First-principles data

HSE06 run on Sc₂PN (space group P4/mmm), at 4.5 GPa finished: calculated bandgap energy = 0.0 eV
r2SCAN run on IrLaCa (space group P3m1), on the lattice of SrLaIr finished: mean nearest-neighbour distance = 2.851 Å, mean Ca-site bond distance (CN = 3) = 2.930 Å
rVV10 run on ordered Cd₀.₇₅Hg₀.₂₅O (space group P2/m) finished: mass density = 8.902 g cm⁻³, mean nearest-neighbour distance = 2.384 Å, unit cell dimension a = 3.415 Å, lattice parameter b = 4.800 Å, c lattice constant = 6.849 Å, lattice parameter β (conventional cell) = 90.16 degrees
PBEsol run on Mg₂GeSiSb₄ (space group I4̄) finished: elastic Debye temperature θ_D = 219.9 K